DFT results

Calculations on a sheet of BiSbSe2Te (+2% biaxial strain in its plane) with HSE06@PBE yield a CBM depth below vacuum of 4.89 eV. With HSE06, we obtain for a sheet of GeS a CBM depth below vacuum of 2.94 eV. With WC, we obtain for a sheet of Bi2Se3 a CBM depth below vacuum of 4.58 eV. Calculations on a 2D slab of mercury(II) iodide with PBE yield a CBM depth below vacuum of 4.37 eV. Calculations on a 2D slab of Mo2SSe3 (biaxial in-plane strain ε = -0.8%) with HSE06@PBE (remark: doubtful) yield a CBM depth below vacuum of 3.67 eV. Calculations on a 2D slab of BiSbSe3 (biaxial in-plane strain ε = +2.4%) with PBEsol yield a CBM depth below vacuum of 5.51 eV. Calculations on a sheet of ZnSn2O3 with PBE yield a CBM depth below vacuum of 2.89 eV. Calculations on a 2D slab of PbSb2Te4 with PBEsol yield a CBM depth below vacuum of 4.36 eV.